DFT results

MnAl (space group P4/mmm)
functional: rVV10
mean density of states in a window of roughly ±0.2 eV centred on EF: 0.988 states/eV per atom
average electron speed at the Fermi level: 2.725 10⁵ m/s
spin polarization near the Fermi level: -81.13 %
maximum site-projected spin moment: 1.815 μ_B
expt.: MnAl (τ, P4/mmm): ordered moment 1.94 μB (for Mn)